Simulation summary

With r²SCAN+SOC, we obtain for InP<sub>3</sub> (space group #166) (remark: The undoped crystal's own electrons and holes change the coefficient by 10 μV/K or more up to 10²¹ per cm³ at 300 K, up to 10²¹ at 600 K and up to 10²¹ at 900 K, and the second set's often at heavier doping and lower temperature too. Those values hang on the overlap, and on giving electrons and holes the same relaxation time. r2SCAN can close a real gap. HSE06 gives these bands no gap) a Seebeck coefficient along a at zero doping and T = 300 K of 13 μV/K, a Seebeck coefficient along a at zero doping and T = 600 K of 23 μV/K, a Seebeck coefficient along a at zero doping and T = 900 K of 27 μV/K, an undoped c-axis Seebeck coefficient at 300 K of 14 μV/K, an undoped c-axis Seebeck coefficient at 600 K of 23 μV/K and an undoped c-axis Seebeck coefficient at 900 K of 27 μV/K.
With r²SCAN+SOC, we obtain for In<sub>4</sub>SiS<sub>4</sub> (space group #9) (remark: The undoped crystal's own electrons and holes change the coefficient by 10 μV/K or more up to 10¹⁸ per cm³ at 900 K, and the second set's often at heavier doping and lower temperature too. Those values hang on the gap, and on giving electrons and holes the same relaxation time. r2SCAN usually makes a gap too narrow. HSE06 gives these bands a gap of 1.18 eV) a thermoelectric power of the undoped crystal along its lowest-resistivity direction at 600 K of 391 μV/K, a thermoelectric power of the undoped crystal along its lowest-resistivity direction at 900 K of 280 μV/K, an undoped Seebeck coefficient along the second-best conducting direction at 600 K of -292 μV/K, an undoped Seebeck coefficient along the second-best conducting direction at 900 K of -227 μV/K, a thermopower S at 600 K (undoped, direction of third-highest electrical conductivity) of -157 μV/K and a thermopower S at 900 K (undoped, direction of third-highest electrical conductivity) of -129 μV/K.
With HSE06+SOC, we obtain for Ag<sub>2</sub>BeGeSe<sub>4</sub> (space group #82) a S (undoped, 900 K) of -615 μV/K.
Calculations on CdSnAsP (space group #24) with HSE06+SOC yield a Seebeck coefficient along a at zero doping and T = 600 K of -460 μV/K, a Seebeck coefficient along a at zero doping and T = 900 K of -293 μV/K, an intrinsic b-axis thermopower at 600 K of -472 μV/K, an intrinsic b-axis thermopower at 900 K of -295 μV/K, an undoped c-axis Seebeck coefficient at 600 K of -459 μV/K and an undoped c-axis Seebeck coefficient at 900 K of -292 μV/K.
Calculations on BiTeSe (space group #12) with r²SCAN+SOC (remark: The undoped crystal's own electrons and holes change the coefficient by 10 μV/K or more up to 10¹⁹ per cm³ at 600 K and up to 10²⁰ at 900 K, and the second set's often at heavier doping and lower temperature too. Those values hang on the gap, and on giving electrons and holes the same relaxation time. r2SCAN usually makes a gap too narrow. HSE06 gives these bands a gap of 0.33 eV) yield a thermopower S at 300 K (undoped, direction of third-highest electrical conductivity) of 92 μV/K, a thermopower S at 600 K (undoped, direction of third-highest electrical conductivity) of 209 μV/K and a thermopower S at 900 K (undoped, direction of third-highest electrical conductivity) of 222 μV/K.
Calculations on BaMg5Si3 (space group Cmcm) with HSE06+SOC yield a S (undoped, 300 K) of 26 μV/K, a S (undoped, 600 K) of 3 μV/K and a S (undoped, 900 K) of -6 μV/K.
Calculations on GaAl3As4 (space group P-43m) with r²SCAN+SOC yield a S (undoped, 900 K) of -333 μV/K.
Calculations on AgZnInSe<sub>3</sub> (space group #8) with HSE06+SOC yield a S (undoped, 600 K) of -506 μV/K and a S (undoped, 900 K) of -340 μV/K.
Calculations on GeSb2Te4 (space group Pbam) with r²SCAN+SOC (remark: The undoped crystal's own electrons and holes change the coefficient by 10 μV/K or more up to 10¹⁸ per cm³ at 300 K, up to 10²⁰ at 600 K and up to 10²⁰ at 900 K, and the second set's often at heavier doping and lower temperature too. Those values, of which some even have their sign reversed, hang on the gap, and on giving electrons and holes the same relaxation time. r2SCAN usually makes a gap too narrow. HSE06 gives these bands a gap of 0.38 eV) yield an undoped c-axis Seebeck coefficient at 300 K of 125 μV/K, an undoped c-axis Seebeck coefficient at 600 K of 40 μV/K and an undoped c-axis Seebeck coefficient at 900 K of -11 μV/K.
With r²SCAN+SOC, we obtain for wurtzite-stannite Cu<sub>2</sub>HgGeS<sub>4</sub> (remark: The undoped crystal's own electrons and holes change the coefficient by 10 μV/K or more up to 10¹⁹ per cm³ at 600 K and up to 10²⁰ at 900 K, and the second set's often at heavier doping and lower temperature too. Those values, of which some even have their sign reversed, hang on the gap, and on giving electrons and holes the same relaxation time. r2SCAN usually makes a gap too narrow. HSE06 gives these bands a gap of 1.18 eV) a Seebeck coefficient along a at zero doping and T = 300 K of -407 μV/K, a Seebeck coefficient along a at zero doping and T = 600 K of -212 μV/K, a Seebeck coefficient along a at zero doping and T = 900 K of -147 μV/K, an intrinsic b-axis thermopower at 300 K of -517 μV/K, an intrinsic b-axis thermopower at 600 K of -257 μV/K and an intrinsic b-axis thermopower at 900 K of -180 μV/K.
Calculations on Ba<sub>2</sub>Ag<sub>2</sub>AsP (space group #187) with HSE06+SOC yield a S (undoped, 600 K) of 259 μV/K and a S (undoped, 900 K) of 174 μV/K.
With HSE06+SOC, we obtain for CdIn<sub>2</sub>GeAs<sub>4</sub> (space group #121) a Seebeck coefficient along a at zero doping and T = 300 K of -614 μV/K, a Seebeck coefficient along a at zero doping and T = 600 K of -300 μV/K, a Seebeck coefficient along a at zero doping and T = 900 K of -197 μV/K, an undoped c-axis Seebeck coefficient at 300 K of -542 μV/K, an undoped c-axis Seebeck coefficient at 600 K of -294 μV/K and an undoped c-axis Seebeck coefficient at 900 K of -192 μV/K.
With HSE06+SOC, we obtain for SrIn<sub>2</sub> (space group #194) a Seebeck coefficient along a at zero doping and T = 300 K of -29 μV/K, a Seebeck coefficient along a at zero doping and T = 600 K of -51 μV/K, a Seebeck coefficient along a at zero doping and T = 900 K of -66 μV/K, an undoped c-axis Seebeck coefficient at 300 K of 13 μV/K, an undoped c-axis Seebeck coefficient at 600 K of 14 μV/K and an undoped c-axis Seebeck coefficient at 900 K of 12 μV/K.
With r²SCAN+SOC, we obtain for Cu<sub>2</sub>ZrS<sub>3</sub> (space group #12) (remark: The undoped crystal's own electrons and holes change the coefficient by 10 μV/K or more up to 10¹⁸ per cm³ at 600 K and up to 10¹⁹ at 900 K, and the second set's often at heavier doping and lower temperature too. Those values, of which some even have their sign reversed, hang on the gap, and on giving electrons and holes the same relaxation time. r2SCAN usually makes a gap too narrow. HSE06 gives these bands a gap of 1.39 eV) a S (undoped, 600 K) of -257 μV/K and a S (undoped, 900 K) of -190 μV/K.
Calculations on NdZnPO (space group #166) with r²SCAN+SOC yield a Seebeck coefficient along a at zero doping and T = 900 K of 166 μV/K and an undoped c-axis Seebeck coefficient at 900 K of -734 μV/K.
With r²SCAN+SOC, we obtain for TbAuSn (space group #186) (remark: The undoped crystal's own electrons and holes change the coefficient by 10 μV/K or more up to 10²⁰ per cm³ at 300 K, up to 10²⁰ at 600 K and up to 10²⁰ at 900 K, and the second set's often at heavier doping and lower temperature too. Those values, of which some even have their sign reversed, hang on the overlap, and on giving electrons and holes the same relaxation time. r2SCAN can close a real gap. In the DFT code and without spin-orbit coupling, HSE06 gives these bands no gap) a S (undoped, 300 K) of -17 μV/K, a S (undoped, 600 K) of -21 μV/K and a S (undoped, 900 K) of -21 μV/K.
Calculations on chalcopyrite ZnSiAs2 (space group I-42d) with r²SCAN+SOC yield a Seebeck coefficient along a at zero doping and T = 900 K of -155 μV/K and an undoped c-axis Seebeck coefficient at 900 K of -82 μV/K.
With r²SCAN+SOC, we obtain for CdGa<sub>4</sub>As<sub>4</sub>Se (space group #160) (remark: The undoped crystal's own electrons and holes change the coefficient by 10 μV/K or more up to 10¹⁸ per cm³ at 900 K, and the second set's often at heavier doping and lower temperature too. Those values hang on the gap, and on giving electrons and holes the same relaxation time. r2SCAN usually makes a gap too narrow. HSE06 gives these bands a gap of 1.04 eV) a S (undoped, 600 K) of -449 μV/K and a S (undoped, 900 K) of -310 μV/K.
With HSE06+SOC, we obtain for Ba<sub>2</sub>GeTe<sub>2</sub>Se<sub>2</sub> (space group #11) a S (undoped, 900 K) of -71 μV/K.
With r²SCAN+SOC, we obtain for CuZn<sub>2</sub>AlTe<sub>4</sub> (space group #121) a S (undoped, 900 K) of -433 μV/K.
Calculations on Ca<sub>5</sub>Al<sub>2</sub>Sb<sub>6</sub> (space group #55) with HSE06+SOC yield an undoped c-axis Seebeck coefficient at 300 K of 168 μV/K, an undoped c-axis Seebeck coefficient at 600 K of 138 μV/K and an undoped c-axis Seebeck coefficient at 900 K of 135 μV/K.
Calculations on BaSn2O3 (space group Imma) with r²SCAN+SOC (remark: The undoped crystal's own electrons and holes change the coefficient by 10 μV/K or more up to 10¹⁸ per cm³ at 900 K, and the second set's often at heavier doping and lower temperature too. Those values hang on the gap, and on giving electrons and holes the same relaxation time. r2SCAN usually makes a gap too narrow. HSE06 gives these bands a gap of 1.28 eV) yield a Seebeck coefficient along a at zero doping and T = 600 K of -437 μV/K, a Seebeck coefficient along a at zero doping and T = 900 K of -318 μV/K, an intrinsic b-axis thermopower at 600 K of 915 μV/K, an intrinsic b-axis thermopower at 900 K of 671 μV/K, an undoped c-axis Seebeck coefficient at 600 K of -632 μV/K and an undoped c-axis Seebeck coefficient at 900 K of -480 μV/K.
With HSE06+SOC, we obtain for 4H-SnSe<sub>2</sub> (space group #186) a Seebeck coefficient along a at zero doping and T = 600 K of -640 μV/K, a Seebeck coefficient along a at zero doping and T = 900 K of -477 μV/K, an undoped c-axis Seebeck coefficient at 600 K of -407 μV/K and an undoped c-axis Seebeck coefficient at 900 K of -308 μV/K.
Calculations on Ag<sub>2</sub>ZnSnTe<sub>3</sub>S (space group #8) with HSE06+SOC yield a thermopower S at 300 K (undoped, direction of third-highest electrical conductivity) of -422 μV/K, a thermopower S at 600 K (undoped, direction of third-highest electrical conductivity) of -241 μV/K and a thermopower S at 900 K (undoped, direction of third-highest electrical conductivity) of -176 μV/K.